Simulation summary

Calculations on V_Sn (q = 0) (6-fold site) in Sn2SO3 [R-3m] (relative to the pure elements, supercell of 24 atoms) with SevenNet-0 (machine-learned potential) yield a formation energy of 7.34 eV.

Calculations on Al_Si (site 2 of 3) in WSiC2 [P3m1] (substitution level 1/12) with r2SCAN meta-GGA yield a substitution energy of -0.04 eV.

With DFT (PBEsol), we obtain for S substituting for N in zinc-blende GaN [F-43m] (1 in 16) a lattice constant a of 4.563 Å, a mean distance from the doped site to its 4 nearest neighbours of 2.293 Å and a change in volume per atom of 4.516 %.

With DFT-LDA, we obtain for the (1 1 0) ordered Mg0.75Zn0.25S surface [P4/mmm] (7.6-Å-thick slab) a mean distance to the nearest neighbour of 2.473 Å, a distance between the film's outermost nuclei of 5.309 Å and a shortest distance between two atoms of 2.362 Å.

With DFT (PBE), we obtain for the (1 1 0) B2 AuZn surface (9.0-Å-thick slab) a surface energy of 0.69 J/m2.

When Al2O3 (rhombohedral, R-3c) is measured, the formation enthalpy is -1675.7 kJ/mol, or -3.4735 eV/atom (298 K). Calculations on theta-Al2O3 [C2/m] with DFT (PBE) yield a formation energy of -2.94 eV/atom.

With DFT (PBE), we obtain for the (0 0 1) PtNi3 surface [C2/c] (3.7-Å-thick slab) a density of states within about 0.2 eV of the Fermi level of 1.682 states/eV per atom, a spin polarisation near the Fermi level of -76.47 % and a largest spin moment on one atom of 0.880 μB.

With DFT (PBE), we obtain for Ga4Al2P3Sb3 [Cm] a volume of 25.1 Å³/atom.

With DFT (PBE), we obtain for YAl3P2N2 [Cm] a density of 3.224 g/cm³, a mean distance to the nearest neighbour of 2.080 Å, a lattice constant a of 12.88 Å, a lattice constant b of 3.648 Å, a lattice constant c of 6.163 Å and a β of the conventional cell of 112.4 °.

With DFT (PBE), we obtain for the (100) surface of SnSi [I-4m2] (13.4 Å film) a density of states within about 0.2 eV of the Fermi level of 0.525 states/eV per atom.

With SevenNet-l3i5+D3(BJ) (machine-learned potential), we obtain for Si_Ga in InGaAl2N4 [Pm] (substitution level 1/4) a substitution energy of -1.44 eV.

With LAK, we obtain for Cl substituting for O (4-fold site) in HfZr2TiO8 [Fmm2] (1 in 16) (remark: doubtful: it includes the strain energy of another functional's geometry) a substitution energy of 3.99 eV.